Relaxed structures from a DFT study of SiH2(NHtBu)2 adsorbed on bare β-Ga2O3(010)

They can include metastable forms and reference structures, such as a clean host or a free molecule. Learned potentials proposed many of the starting structures, and made any amorphous part.

A slab (C8Ga72H22N2O108Si), relaxed in r2SCAN+rVV10 with the first 60 atoms held:
213
Lattice="14.7104 0 0 -4.4115 14.0154 0 0 0 32" pbc="T T F"
O 10.529 1.025 5.001
O 0.819 1.221 5.014
O 5.479 1.308 5.036
O 12.677 3.371 5.035
O 2.627 3.458 5.014
O 7.628 3.654 5
O -0.749 5.696 5.001
O 4.252 5.893 5.014
O 8.912 5.98 5.036
O 1.399 8.043 5.035
O 6.06 8.13 5.014
O 11.061 8.326 5
O 2.684 10.368 5.001
O 7.685 10.564 5.014
O -2.365 10.651 5.036
O 4.832 12.714 5.035
O 9.493 12.801 5.014
O -0.217 12.998 5
Ga 7.073 2.058 5.366
Ga -0.6 2.213 5.404
Ga 4.045 2.466 5.404
Ga 11.083 2.62 5.366
Ga 10.506 6.73 5.366
Ga 2.833 6.885 5.404
Ga 7.478 7.138 5.404
Ga -0.194 7.292 5.366
Ga -0.771 11.402 5.366
Ga 6.266 11.557 5.404
Ga 10.911 11.809 5.404
Ga 3.239 11.964 5.366
Ga 9.795 0.164 6.471
Ga 1.655 0.593 6.488
Ga 1.79 4.086 6.488
Ga 8.361 4.515 6.47
Ga -1.482 4.836 6.471
Ga 5.088 5.264 6.488
Ga 5.223 8.758 6.488
Ga 11.794 9.187 6.47
Ga 1.95 9.508 6.471
Ga 8.521 9.936 6.488
Ga 8.656 13.43 6.488
Ga 0.517 13.858 6.47
O 8.092 1.125 6.574
O 10.064 3.553 6.574
O 11.525 5.797 6.574
O -1.213 8.225 6.574
O 0.247 10.469 6.574
O 2.22 12.897 6.574
O 3.432 1.175 6.684
O 13.146 1.251 6.723
O 5.011 3.428 6.723
O 0.014 3.504 6.684
O 6.865 5.846 6.684
O 1.868 5.923 6.723
O 8.444 8.1 6.723
O 3.447 8.176 6.684
O 10.298 10.518 6.684
O 5.301 10.595 6.723
O -2.834 12.771 6.723
O 6.88 12.847 6.684
O 10.483 1.151 8.025
O 5.619 1.109 8.124
O 0.9 1.198 8.088
O 2.556 3.466 8.082
O 7.662 3.56 8.057
O 12.523 3.58 8.109
O -0.781 5.795 8.053
O 9.082 5.783 8.118
O 4.343 5.888 8.087
O 1.251 8.242 8.133
O 5.997 8.152 8.092
O 11.128 8.243 8.11
O 2.621 10.469 8.074
O 7.765 10.54 8.08
O 9.404 12.813 8.122
O -0.18 12.898 8.066
O 4.662 12.927 8.109
Ga 7.37 1.756 8.182
Ga 13.982 2.211 8.234
Ga 4.181 2.467 8.241
Ga 10.769 2.952 8.191
Ga 10.84 6.431 8.202
Ga 2.706 6.888 8.228
Ga 7.626 7.139 8.241
Ga -0.511 7.601 8.184
O -2.201 10.457 8.179
Ga -0.442 11.087 8.216
Ga 6.13 11.553 8.231
Ga 2.912 12.277 8.201
Ga -3.651 11.823 8.257
Ga 9.807 0.198 9.498
Ga 8.335 4.538 9.541
Ga -1.431 4.79 9.542
Ga 1.674 0.571 9.604
O 0.008 3.442 9.628
Ga 1.751 4.083 9.591
Ga 5.155 5.253 9.583
Ga 5.201 8.795 9.597
Ga 1.988 9.492 9.579
Ga 8.625 9.898 9.561
O 6.811 12.851 9.616
Ga 8.588 13.459 9.649
Ga 0.46 13.877 9.565
O 8.147 1.124 9.697
O 3.438 1.221 9.684
O 13.274 1.251 9.698
O 4.855 3.447 9.731
O 9.98 3.585 9.704
O 11.655 5.821 9.716
O 2.047 5.896 9.711
O 6.911 5.889 9.66
O 3.46 8.12 9.666
O 8.355 8.098 9.716
O -1.252 8.216 9.726
Ga 11.797 9.188 9.654
O 5.373 10.614 9.72
O 10.362 10.557 9.719
O 2.096 12.892 9.712
O 0.323 10.48 9.762
O -2.962 12.769 9.762
O 10.582 1.146 10.988
O -0.534 5.696 11.046
O 7.786 10.686 10.962
O 5.639 1.167 11.127
O 12.53 3.518 11.104
O 7.516 3.593 11.084
O 1.353 8.204 11.106
O 2.847 10.466 11.094
O -0.381 12.915 11.118
O 0.983 1.202 11.224
O 2.447 3.482 11.219
O 4.481 5.889 11.211
O 9.12 5.869 11.15
Ga -0.398 7.528 11.246
O 5.931 8.135 11.186
O 11.064 8.26 11.214
Ga 6.195 11.67 11.203
O 4.627 12.823 11.177
O 9.332 12.883 11.22
Ga 7.427 1.748 11.317
Ga 13.926 2.072 11.333
Ga 4.137 2.507 11.322
Ga 10.752 2.948 11.302
Ga 10.906 6.427 11.321
Ga 2.792 6.834 11.254
Ga 7.68 7.212 11.335
Ga 10.905 11.809 11.31
Ga 2.841 12.303 11.318
O -2.269 10.464 11.377
Ga -0.467 11.066 11.377
Ga 2.01 0.218 12.387
Ga 9.746 0.173 12.351
Ga 1.416 4.444 12.405
Ga 8.499 4.55 12.395
Ga 13.166 4.787 12.391
Ga 5.502 4.934 12.408
Ga 1.91 9.498 12.417
Ga 0.605 13.902 12.409
Ga 5.049 9.046 12.505
Ga -2.635 9.011 12.633
Ga 8.054 9.91 12.589
O 6.729 12.998 12.627
O 13.132 1.268 12.739
O 2.045 6.033 12.744
O 3.568 1.016 12.782
O 8.3 1.129 12.775
O 4.896 3.357 12.784
O 9.929 3.577 12.786
O -0.136 3.654 12.832
O 7.074 5.706 12.791
O 11.764 5.801 12.785
O -1.094 8.11 12.764
O 8.295 8.174 12.775
O 0.478 10.477 12.81
O 9.727 10.777 12.841
O -3.067 12.682 12.817
O 2.032 12.928 12.809
Ga 8.525 13.507 12.805
O 3.41 8.464 12.87
O 6.135 10.409 12.893
H 10.402 8.597 14.24
N 11.17 9.274 14.332
Si 10.129 11 14.448
N 9.197 12.78 14.511
H 10.014 13.383 14.616
H -1.84 7.111 14.652
H -0.821 9.428 14.709
H 11.646 0.754 14.828
H 6.544 12.265 14.812
H -3.446 11.613 15.152
H 9.081 10.328 15.258
H 11.326 6.786 15.448
H 13.177 1.219 15.549
C 12.253 7.361 15.512
C -2.74 8.86 15.561
C -1.432 9.643 15.588
H -1.608 10.719 15.634
C 12.319 0.554 15.665
C 8.334 13.102 15.72
C 7.091 12.216 15.753
H 7.337 11.174 15.954
H -1.934 7.064 16.424
H -0.862 9.357 16.474
H 11.792 0.818 16.584
H 6.434 12.562 16.553
H 10.179 8.653 16.788
C 11.15 9.152 16.82
H 10.99 10.22 16.969
C 9.167 12.879 16.983
H 10.073 13.492 16.975
H 9.458 11.833 17.091
H 11.694 8.776 17.688
H 8.582 13.154 17.862

A slab (C8Ga72H22N2O108Si), relaxed in r2SCAN+rVV10 with the first 60 atoms held:
213
Lattice="14.7104 0 0 -4.4115 14.0154 0 0 0 32" pbc="T T F"
O 10.529 1.025 5.001
O 0.819 1.221 5.014
O 5.479 1.308 5.036
O 12.677 3.371 5.035
O 2.627 3.458 5.014
O 7.628 3.654 5
O -0.749 5.696 5.001
O 4.252 5.893 5.014
O 8.912 5.98 5.036
O 1.399 8.043 5.035
O 6.06 8.13 5.014
O 11.061 8.326 5
O 2.684 10.368 5.001
O 7.685 10.564 5.014
O -2.365 10.651 5.036
O 4.832 12.714 5.035
O 9.493 12.801 5.014
O -0.217 12.998 5
Ga 7.073 2.058 5.366
Ga -0.6 2.213 5.404
Ga 4.045 2.466 5.404
Ga 11.083 2.62 5.366
Ga 10.506 6.73 5.366
Ga 2.833 6.885 5.404
Ga 7.478 7.138 5.404
Ga -0.194 7.292 5.366
Ga -0.771 11.402 5.366
Ga 6.266 11.557 5.404
Ga 10.911 11.809 5.404
Ga 3.239 11.964 5.366
Ga 9.795 0.164 6.471
Ga 1.655 0.593 6.488
Ga 1.79 4.086 6.488
Ga 8.361 4.515 6.47
Ga -1.482 4.836 6.471
Ga 5.088 5.264 6.488
Ga 5.223 8.758 6.488
Ga 11.794 9.187 6.47
Ga 1.95 9.508 6.471
Ga 8.521 9.936 6.488
Ga 8.656 13.43 6.488
Ga 0.517 13.858 6.47
O 8.092 1.125 6.574
O 10.064 3.553 6.574
O 11.525 5.797 6.574
O -1.213 8.225 6.574
O 0.247 10.469 6.574
O 2.22 12.897 6.574
O 3.432 1.175 6.684
O 13.146 1.251 6.723
O 5.011 3.428 6.723
O 0.014 3.504 6.684
O 6.865 5.846 6.684
O 1.868 5.923 6.723
O 8.444 8.1 6.723
O 3.447 8.176 6.684
O 10.298 10.518 6.684
O 5.301 10.595 6.723
O -2.834 12.771 6.723
O 6.88 12.847 6.684
O 10.488 1.141 8.032
O -0.782 5.787 8.048
O 5.631 1.105 8.135
O 0.904 1.219 8.084
O 2.563 3.474 8.086
O 7.658 3.572 8.062
O 12.523 3.568 8.11
O 9.065 5.8 8.142
O 4.333 5.886 8.097
O 5.983 8.127 8.065
O 1.231 8.219 8.116
O 11.121 8.241 8.08
O -2.191 10.458 8.135
O 2.626 10.452 8.09
O 7.773 10.525 8.13
O 9.404 12.824 8.107
O -0.152 12.892 8.072
O 4.671 12.923 8.108
Ga 7.38 1.764 8.184
Ga 13.979 2.212 8.242
Ga 4.186 2.466 8.247
Ga 10.77 2.945 8.192
Ga 10.834 6.439 8.192
Ga 2.693 6.867 8.243
Ga 7.63 7.16 8.238
Ga -0.534 7.59 8.185
Ga -0.437 11.083 8.215
Ga 6.154 11.556 8.221
Ga -3.671 11.807 8.238
Ga 2.921 12.263 8.206
Ga 9.811 0.183 9.506
Ga -1.431 4.793 9.535
Ga 5.18 8.803 9.531
Ga 1.939 9.413 9.54
Ga 1.688 0.588 9.59
O 0 3.467 9.627
Ga 1.748 4.082 9.593
Ga 8.325 4.543 9.556
Ga 5.101 5.266 9.623
Ga 11.78 9.222 9.616
O 10.329 10.568 9.647
O 6.835 12.835 9.638
Ga 8.618 13.443 9.648
Ga 0.491 13.863 9.571
O 8.151 1.105 9.688
O 3.455 1.218 9.681
O 13.289 1.236 9.711
O 4.854 3.453 9.742
O 9.962 3.563 9.698
O 11.631 5.77 9.688
O 2.042 5.893 9.744
O 6.864 5.91 9.703
O 8.248 8.128 9.743
O -1.298 8.211 9.7
O 3.413 8.153 9.655
Ga 8.589 9.929 9.695
O 5.374 10.625 9.698
O -2.943 12.789 9.711
O 0.381 10.481 9.754
O 2.119 12.819 9.752
O 10.59 1.129 11.004
O 5.661 1.145 11.119
O 12.501 3.465 11.115
O 7.517 3.56 11.068
O -0.612 5.736 11.069
O 9.066 5.836 11.132
O 1.205 8.173 11.102
O 10.947 8.203 11.075
O -2.23 10.444 11.148
O -0.352 12.907 11.097
O 0.977 1.22 11.207
O 2.456 3.45 11.211
O 4.408 5.899 11.249
O 5.78 8.228 11.183
O 7.771 10.659 11.185
Ga 6.17 11.678 11.199
O 4.633 12.846 11.159
O 9.374 12.811 11.195
Ga 7.445 1.722 11.313
Ga 4.165 2.491 11.322
Ga 10.711 2.939 11.302
Ga 10.856 6.379 11.272
Ga 7.535 7.157 11.274
Ga -0.604 7.581 11.308
O 3.009 10.367 11.309
Ga -0.497 11.057 11.338
Ga -3.669 11.834 11.268
Ga 13.895 2.031 11.37
Ga 2.678 6.8 11.368
Ga 2.875 12.258 11.367
Ga 4.544 9.247 12.164
Ga 9.761 0.163 12.374
Ga 2.032 0.299 12.384
Ga 1.391 4.323 12.416
Ga 8.448 4.53 12.396
Ga 13.132 4.75 12.367
Ga 0.617 13.876 12.4
Ga 5.412 4.958 12.462
Ga 1.738 9.398 12.457
Ga 11.702 9.034 12.575
O 10.379 10.561 12.558
O 11.741 5.788 12.742
O 8.12 8.098 12.732
O 6.717 12.962 12.683
O 3.614 1.041 12.765
O 8.31 1.117 12.783
O 13.176 1.149 12.774
O 4.877 3.351 12.803
O -0.19 3.569 12.792
O 9.901 3.584 12.789
O 7.019 5.67 12.788
O 1.925 5.927 12.809
O -1.374 8.265 12.769
O 3.183 8.27 12.845
Ga 7.489 9.745 12.762
O 0.434 10.524 12.799
O 5.726 10.454 12.81
O -2.939 12.73 12.794
O 2.044 12.912 12.827
Ga 8.532 13.394 12.755
H 9.617 8.341 13.672
H 8.366 10.289 14.112
Si 10.013 10.634 14.141
N 10.388 8.796 14.2
N 9.334 12.449 14.328
H 10.251 12.914 14.304
H 10.57 6.083 14.455
H 11.817 0.426 14.882
H 8.969 6.645 15.003
H -2.08 7.483 14.993
H 11.072 10.941 15.133
H 6.785 11.954 15.095
H 13.441 0.961 15.29
C 10.033 6.597 15.254
C 10.588 8.006 15.465
C 12.637 0.289 15.59
C 8.686 12.849 15.655
C 12.074 7.963 15.799
H -2.237 8.971 15.931
C 7.478 11.961 15.939
H 10.142 6.015 16.171
H 7.767 10.933 16.167
H 8.742 8.736 16.349
H 12.272 0.589 16.574
C 9.803 8.661 16.605
H -4.116 13.343 16.577
H 12.236 7.407 16.726
H 10.189 9.654 16.841
H 6.952 12.352 16.811
C 9.712 12.733 16.784
H 10.04 11.709 16.949
H 9.882 8.055 17.509
H 9.264 13.093 17.712

A slab (C8Ga72H22N2O108Si), relaxed in r2SCAN+rVV10 with the first 60 atoms held:
213
Lattice="14.7104 0 0 -4.4115 14.0154 0 0 0 32" pbc="T T F"
O 10.529 1.025 5.001
O 0.819 1.221 5.014
O 5.479 1.308 5.036
O 12.677 3.371 5.035
O 2.627 3.458 5.014
O 7.628 3.654 5
O -0.749 5.696 5.001
O 4.252 5.893 5.014
O 8.912 5.98 5.036
O 1.399 8.043 5.035
O 6.06 8.13 5.014
O 11.061 8.326 5
O 2.684 10.368 5.001
O 7.685 10.564 5.014
O -2.365 10.651 5.036
O 4.832 12.714 5.035
O 9.493 12.801 5.014
O -0.217 12.998 5
Ga 7.073 2.058 5.366
Ga -0.6 2.213 5.404
Ga 4.045 2.466 5.404
Ga 11.083 2.62 5.366
Ga 10.506 6.73 5.366
Ga 2.833 6.885 5.404
Ga 7.478 7.138 5.404
Ga -0.194 7.292 5.366
Ga -0.771 11.402 5.366
Ga 6.266 11.557 5.404
Ga 10.911 11.809 5.404
Ga 3.239 11.964 5.366
Ga 9.795 0.164 6.471
Ga 1.655 0.593 6.488
Ga 1.79 4.086 6.488
Ga 8.361 4.515 6.47
Ga -1.482 4.836 6.471
Ga 5.088 5.264 6.488
Ga 5.223 8.758 6.488
Ga 11.794 9.187 6.47
Ga 1.95 9.508 6.471
Ga 8.521 9.936 6.488
Ga 8.656 13.43 6.488
Ga 0.517 13.858 6.47
O 8.092 1.125 6.574
O 10.064 3.553 6.574
O 11.525 5.797 6.574
O -1.213 8.225 6.574
O 0.247 10.469 6.574
O 2.22 12.897 6.574
O 3.432 1.175 6.684
O 13.146 1.251 6.723
O 5.011 3.428 6.723
O 0.014 3.504 6.684
O 6.865 5.846 6.684
O 1.868 5.923 6.723
O 8.444 8.1 6.723
O 3.447 8.176 6.684
O 10.298 10.518 6.684
O 5.301 10.595 6.723
O -2.834 12.771 6.723
O 6.88 12.847 6.684
O 10.489 1.156 8.042
O 5.627 1.093 8.12
O 0.898 1.209 8.089
O 2.555 3.474 8.083
O 7.666 3.534 8.054
O 12.526 3.576 8.121
O -0.798 5.804 8.071
O 9.099 5.755 8.117
O 4.356 5.883 8.104
O 6.012 8.147 8.051
O 11.198 8.239 8.143
O 2.595 10.449 8.108
O 7.724 10.541 8.06
O 9.396 12.801 8.094
O -0.172 12.896 8.06
O 4.65 12.947 8.108
Ga 7.378 1.728 8.188
Ga 13.975 2.202 8.238
Ga 4.176 2.458 8.23
Ga 10.771 2.962 8.19
Ga 10.847 6.446 8.218
Ga 7.631 7.12 8.208
Ga -0.563 7.623 8.22
O 1.218 8.221 8.172
O -2.199 10.456 8.158
Ga -0.454 11.085 8.192
Ga 6.113 11.572 8.219
Ga 2.91 12.254 8.207
Ga 2.689 6.876 8.251
Ga -3.644 11.8 8.276
Ga 9.819 0.205 9.514
Ga 8.338 4.487 9.538
Ga 5.132 8.814 9.498
Ga 8.6 9.899 9.528
Ga 1.67 0.545 9.599
O 0.005 3.446 9.649
Ga 1.758 4.093 9.592
Ga -1.442 4.803 9.553
Ga 5.186 5.214 9.584
O 6.962 5.845 9.64
O 3.429 8.119 9.64
O 8.449 8.076 9.647
Ga 1.94 9.467 9.63
O 6.774 12.845 9.642
Ga 8.576 13.441 9.587
Ga 0.472 13.871 9.553
O 8.163 1.129 9.724
O 3.428 1.224 9.667
O 13.27 1.241 9.719
O 4.884 3.406 9.714
O 9.974 3.543 9.729
O 11.629 5.787 9.742
O 0.298 10.474 9.746
O 5.247 10.632 9.653
O 10.298 10.57 9.66
O 2.111 12.871 9.732
O 2.103 5.889 9.774
O -1.25 8.189 9.826
Ga 11.767 9.197 9.775
O -3.036 12.775 9.781
O 5.985 7.997 10.875
O 7.668 10.635 10.898
O 5.615 1.11 11.107
O 10.612 1.082 11.078
O 12.533 3.518 11.111
O 7.503 3.598 11.111
O -0.533 5.711 11.079
O -0.395 12.921 11.056
O 0.98 1.202 11.212
O 2.454 3.476 11.209
Ga 7.698 7.202 11.162
O 1.424 8.198 11.198
O 10.907 8.235 11.213
O -2.375 10.445 11.211
O 2.754 10.455 11.212
Ga -0.679 11.11 11.214
Ga 6.026 11.523 11.19
O 9.218 12.859 11.216
Ga 7.37 1.75 11.319
Ga 14.021 2.161 11.308
Ga 4.096 2.454 11.282
Ga 10.769 2.916 11.317
O 4.577 5.752 11.252
O 9.104 5.899 11.275
Ga 2.979 6.815 11.312
Ga -0.33 7.523 11.293
O 4.582 12.777 11.27
Ga 10.935 6.428 11.364
Ga 10.8 11.698 11.402
Ga 2.771 12.287 11.373
Ga 9.648 0.145 12.422
Ga 1.907 0.174 12.414
Ga 1.475 4.457 12.408
Ga 5.592 4.758 12.442
Ga 13.192 4.76 12.41
Ga 8.231 13.783 12.444
Ga 0.52 13.886 12.406
Ga 8.512 4.521 12.471
Ga 5.608 8.669 12.528
Ga 2.275 9.282 12.533
O 3.831 8.199 12.614
Ga 8.037 10.011 12.584
O -0.078 3.619 12.746
O 0.22 10.466 12.691
O 9.777 10.505 12.673
O 3.485 0.971 12.763
O 8.208 1.119 12.789
O 13.224 1.366 12.782
O 4.882 3.212 12.771
O 9.958 3.545 12.797
O 11.828 5.814 12.823
O 2.102 6.037 12.792
O 7.551 8.229 12.808
O 6.059 10.431 12.82
O -3.096 12.618 12.823
O 1.91 12.876 12.854
O 6.654 13.047 12.864
O 7.083 5.526 13.034
O -0.825 8.026 12.972
Ga 11.088 9.056 13.064
Si -0.266 9.32 13.742
H 1.462 7.814 14.293
N 1.418 8.838 14.261
H 3.737 10.391 14.312
H -0.527 5.767 14.389
H 2.267 11.38 14.543
H -1.082 9.854 14.826
C 2.927 10.644 15.012
H -2.031 7.446 15.087
H 3.755 7.965 15.119
H 11.691 5.235 15.181
H -0.223 4.357 15.443
C -0.287 5.446 15.409
C 2.168 9.402 15.465
H 0.696 5.867 15.637
C 3.126 8.314 15.939
H 3.409 11.127 15.863
N -1.54 7.408 15.981
C 12.062 5.188 16.208
H 2.572 7.459 16.335
H 0.593 10.636 16.318
C -1.354 5.994 16.353
H 12.212 4.139 16.476
H -2.163 7.856 16.647
C 1.188 9.759 16.578
H 3.762 8.702 16.735
H 0.508 8.929 16.778
H 11.288 5.597 16.864
H 1.748 9.992 17.485
C -0.854 5.938 17.792
H 0.053 6.537 17.907
H -0.631 4.911 18.084
H -1.61 6.326 18.479

The free adsorbate (C8H22N2Si), relaxed in r2SCAN+rVV10:
33
C8H22N2Si
Si 0.031 0.01 0.594
H 1.149 0.499 1.451
H -1.02 -0.476 1.534
C 1.857 -3.118 -1.31
C 1.814 -2.094 -0.18
C 3.142 -1.334 -0.133
C 1.584 -2.814 1.154
N 0.718 -1.15 -0.467
H 2.673 -3.826 -1.159
H 0.922 -3.684 -1.354
H 2.008 -2.62 -2.271
H 3.128 -0.576 0.65
H 3.97 -2.017 0.07
H 3.324 -0.837 -1.087
H 2.388 -3.524 1.361
H 0.637 -3.357 1.136
H 1.551 -2.097 1.978
H 0.094 -1.489 -1.186
C -1.952 3.118 -1.181
C -1.822 2.094 -0.057
C -3.133 1.315 0.075
C -1.516 2.817 1.26
N -0.733 1.166 -0.416
H -1.031 3.696 -1.285
H -2.16 2.619 -2.13
H -2.766 3.814 -0.975
H -3.369 0.816 -0.866
H -3.057 0.557 0.855
H -3.956 1.986 0.333
H -0.58 3.374 1.181
H -1.419 2.101 2.079
H -2.314 3.516 1.52
H -0.162 1.515 -1.172
